compound, space group, case, functional, remark, result
beta-Si3N4, -, "Y dopant on a Si site (Y(Si)), total magnetic moment 1 μB for q = 0 and 0 μB for q = -1", HISS, this method missed its lab check, acceptor level (0/-) above Ev 1.06 eV; acceptor level (0/-) below Ec 5.56 eV
monoclinic HfO2, -, "Br dopant on an O site (Br(O)), 3-coordinate O site, mean O–Hf bond length 2.08 Å, spin-only moments 0 μB (charge +1) and 1 μB (charge 0)", HISS, this method missed its lab check, donor level (+/0) above Ev 5.97 eV; donor level (+/0) below Ec 0.60 eV
substitutional defect Au_Mo in an unsupported 2H-MoS2 sheet one monolayer thick, -, -, HSE06, such values missed their lab check, double donor level (2+/+) above Ev -0.46 eV; double donor level (2+/+) below Ec 2.68 eV; vacuum-aligned ε(+2/+1) -6.83 eV; donor level (+/0) above Ev 0.62 eV; donor level (+/0) below Ec 1.60 eV; vacuum-aligned ε(+1/0) -5.75 eV
cubic Sc2O3, Ia-3, "F on O's site next to a vacancy of O, in its lowest form at each charge", HSE06, its two charges lie on unlike sites or axes; not checked against measurements, donor level (+/0) above Ev 5.08 eV; rate of change with pressure of ET − EV for the (+1/0) level 9 meV/GPa; pressure coefficient of the depth of the (+1/0) charge transition level below the conduction band edge -1 meV/GPa
tungstenite (WS2), "P63/mmc, #194", Pd dopant on a W site (Pd(W)), r²SCAN+rVV10 with HSE06 band edges, less sure for a partly filled d or f shell, acceptor level (0/-) above Ev 0.73 eV; acceptor level (0/-) below Ec 0.85 eV
zircon (ZrSiO4), -, Gd dopant on a Zr site (Gd(Zr)), r²SCAN with HSE06 band edges + a polaron self-interaction correction, the host's gap may be too narrow; this method missed its lab check; 4f levels left out, acceptor level (0/-) above Ev 0.80 eV; acceptor level (0/-) below Ec 5.65 eV
hexagonal La2O3, P-3m1, "vacancy of La, net spin 1 μB at charge 0 and 0 μB at charge -1, in a metastable form at charge 0", HSE06, the same atoms are lower as another defect; the host itself traps this carrier about as well, acceptor level (0/-) above Ev 0.67 eV; acceptor level (0/-) below Ec 4.57 eV
Al on Se's site in free-standing monolayer 2H-WSe2, -, -, r²SCAN+rVV10 with spin–orbit coupling, such values missed their lab check, double acceptor level (-/2-) above Ev 2.00 eV; double acceptor level (-/2-) below Ec -0.59 eV; vacuum-aligned ε(-1/-2) -3.09 eV
alpha-Al2O3, -, "Ga dopant on an Al site (Ga(Al)), total magnetic moment 1 μB for q = +1 and 0 μB for q = 0", HISS, this method missed its lab check, donor level (+/0) above Ev 0.63 eV; donor level (+/0) below Ec 8.82 eV
Dy2O3, "Ia-3, #206", P in an interstitial position (P(i)), r²SCAN with HSE06 band edges, a lower state may be missing; the host's gap may be too narrow; 4f levels left out, transition level (+/-) above Ev 3.67 eV; transition level (+/-) below Ec 1.78 eV; transition level (-/3-) above Ev 4.00 eV; transition level (-/3-) below Ec 1.45 eV
fluorite CaF2, -, "H in an interstitial position paired with an O dopant on a F site (H(i)–O(F)), global-minimum configuration found for each charge state", HSE06, the pair may not be bound; not checked against measurements, double donor level (2+/+) above Ev 1.27 eV
cubic Y2O3, Ia-3, "Pb on Y's site, on the 8a site with 6 O neighbours at a mean 2.28 Å", G₀W₀@r²SCAN + r²SCAN relaxation energies, "spin-orbit coupling matters here, and is left out; a charge may not be stable; the carriers may be the host's own; the host's gap may be too narrow; not converged with the cell's size; not checked against measurements", double acceptor level (-/2-) above Ev 5.80 eV; triple acceptor level (2-/3-) above Ev 5.90 eV
single Bi atom adsorbed on a suspended h-BN monolayer, -, -, HSE06, such values missed their lab check, donor level (+/0) above Ev 0.53 eV; vacuum-aligned ε(+1/0) -6.04 eV; acceptor level (0/-) above Ev 5.07 eV; vacuum-aligned ε(0/-1) -1.50 eV
interstitial O in amorphous In-Ga-Zn oxide (In:Ga:Zn = 2:3:1), -, "at a site where it rests at charge 0 as a peroxide ion, with O bonded to Ga at 1.94 Å, In at 2.25 Å, Ga at 2.29 Å, and O bonded to In at 2.21 Å, In at 2.35 Å", r2SCAN, "a learned potential made the glass; not checked against measurements, and a related check on crystals missed; one site in one model", transition level (0/2-) above Ev 0.49 eV
Ti on Te's site in free-standing monolayer 2H-MoTe2, -, -, r²SCAN+rVV10, such values missed their lab check, donor level (+/0) above Ev -0.07 eV; donor level (+/0) below Ec 1.24 eV; vacuum-aligned ε(+1/0) -5.14 eV
diamond-cubic Ge, Fd-3m, "interstitial Zn, in its lowest form at each charge", HSE06, -, double donor level (2+/+) above Ev 0.05 eV; rate of change with pressure of ET − EV for the (+2/+1) level 5 meV/GPa; pressure coefficient of the depth of the (+2/+1) charge transition level below the conduction band edge 46 meV/GPa